At the r²SCAN level, S trapped at a vacancy of N in hexagonal TaN (P-62m) (remark: not checked against measurements; the small cell strains the interstitial, raising its energy) shows a common logarithm of the vacancy content per matrix atom that puts half of the S in S–vacancy complexes at 100 °C of -53.6, a common logarithm of the vacancy content per matrix atom that puts half of the S in S–vacancy complexes at 400 °C of -29.5 and a common logarithm of the vacancy content per matrix atom that puts half of the S in S–vacancy complexes at 800 °C of -18.3.

According to RPBE on rescaled r2SCAN geometries, S trapped at a vacancy of Si in orthorhombic RhSi (Pnma) (remark: not checked against measurements) has a common logarithm of the vacancy content per matrix atom that puts half of the S in S–vacancy complexes at 100 °C of -66.9, a common logarithm of the vacancy content per matrix atom that puts half of the S in S–vacancy complexes at 400 °C of -37.5 and a common logarithm of the vacancy content per matrix atom that puts half of the S in S–vacancy complexes at 800 °C of -23.8.